GW (G0W0 from r2SCAN) predicts that CdPb4S3Se2 (I4/mmm, #139) has a computed smallest valence-to-conduction band gap at the same k-point of 1.036 eV.
hybrid DFT (HSE06) gives HfSn3S6Se2 (P3m1) a computed smallest valence-to-conduction band gap at the same k-point of 1.648 eV and a median optical transition energy of 5.947 eV.
M06-SX gives B5AlP5As (P3m1, #156) a computed smallest valence-to-conduction band gap at the same k-point of 2.092 eV.
hybrid DFT (HSE06) gives ordered MgSe0.75S0.25 (P-43m, #215) a computed smallest valence-to-conduction band gap at the same k-point of 3.744 eV.
DD-r2SCANH gives TlSrO6Br (P312, #149) (keeping the SrTlO6I lattice) a computed smallest valence-to-conduction band gap at the same k-point of 3.185 eV.
r2SCAN+D3(BJ) gives Y2OS2 (P4/nmm, #129) (keeping the Bi2OS2 lattice) a computed smallest valence-to-conduction band gap at the same k-point of 0.455 eV.
hybrid DFT (HSE06) gives MgGaBSe2STe (P1) a computed smallest valence-to-conduction band gap at the same k-point of 2.979 eV.
rev-vdW-DF2 predicts that zirconium trisulfide (Cmcm, #63) ([001] axis strained uniaxially by +1.5%) has a computed smallest valence-to-conduction band gap at the same k-point of 0.998 eV. In experiments on unstrained ZrS3 (ZrSe3 type, P21/m), the smallest direct gap is 2.57 eV (single crystal, E perpendicular to b, optical absorption).
hybrid DFT (HSE06) predicts that NiRb2BrCl2I (Amm2, #38) has a computed smallest valence-to-conduction band gap at the same k-point of 2.662 eV.
DFT (PBEsol) predicts that Rb2SnH5F (I4mm) has a computed smallest valence-to-conduction band gap at the same k-point of 2.057 eV.
DFT (LDA) gives Pt2TiS5Se (P3m1, #156) (+1% isotropic strain within the (0001) plane) (remark: doubtful: the gap is so narrow that the bands may be crossed or inverted) a computed smallest valence-to-conduction band gap at the same k-point of 0.234 eV.
revPBE0 gives zirconium pentatelluride (Cmcm, #63) ([001] axis strained uniaxially by -1.5%) a computed smallest valence-to-conduction band gap at the same k-point of 0.539 eV. Experimentally, ZrTe5 (Cmcm) has a band gap of 0.01 eV (single crystal, approximate, chemical vapour transport grown, resistivity peak at 145 K).